Computed values

Formula & Space group & Functional & Result \\
\hline
GaBO$_3$ & Pnma, No. 62 & DFT-r2SCAN & density of states effective mass for electrons 0.53 m_0; N$_c$ at 300 K 9.6e+18 per cm³; energy separation to the next conduction band 1.61 eV; effective mass of holes 5.6 m_0; m*$_{DOS}$,h 11 m_0; valence band effective density of states N$_v$ at 300 K 9.2e+20 per cm³ \\
Ba$_2$AuGaP & P2$_1$/m, No. 11 & r2SCAN+rVV10 & position of the reflectivity dip 610 nm; reflectivity at the dip 28 % \\
KVBr3 & P63/mmc & r2SCAN+U+rVV10 & average electron effective mass 4.50 m_0 \\
La$_5$AsTe$_5$ & C2/m, No. 12 & r2SCAN+rVV10 & formation energy per atom -1.85 eV/atom \\
Y$_3$CoNi & C2/m, No. 12 & DFT-r2SCAN & V$_{zz}$(Co) 3.43 ×10²¹ V/m²; η$_Q$(Co) 0.79; magnitude of C$_Q$(Co) 34.8 MHz; maximum cobalt nuclear quadrupole resonance (NQR) frequency 6.96 MHz; V$_{zz}$(Ni) -3.96 ×10²¹ V/m²; η$_Q$(Ni) 0.10 \\
SrV4O9 & P4/n & r2SCAN+U & in-plane (ab) electron effective mass 6.3 m_0 \\
KLiWO4 & Cc & r2SCAN+SOC & bandgap (r2SCAN, SOC included) 5.68 eV \\
La$_2$FeN$_3$ & C2/c, No. 15 & DFT-r2SCAN & energy separation to the next valence band of the same spin 0.10 eV \\
Ti3NbGa2N2 & P3m1 & DFT-r2SCAN & distance between the nearest titanium and nitrogen atoms 2.05 angstrom; distance between the nearest niobium and nitrogen atoms 2.19 angstrom; distance between the nearest titanium and gallium atoms 2.77 angstrom \\
LaCe$_2$I$_6$ & P$\bar{1}$, No. 2 & r2SCAN+rVV10 & computed E$_{gap}$ 0.21 eV \\
WMo$_3$B$_4$ & Amm2, No. 38 & DFT-r2SCAN & elastic shear modulus 208 GPa; elastic modulus 517 GPa; Poisson's ratio 0.24; crystallographic density D$_x$ 10.4 g cm⁻³; hydrostatic bulk modulus 333 GPa; elastic anisotropy index Aᵁ 0.12 \\
HfTi$_2$NiPd$_3$As$_4$ & Pm, No. 6 & DFT-r2SCAN & distance between the nearest nickel and arsenic atoms 2.36 angstrom; distance between the nearest palladium and arsenic atoms 2.42 angstrom; distance between the nearest titanium and arsenic atoms 2.60 angstrom; distance between the nearest hafnium and arsenic atoms 2.62 angstrom \\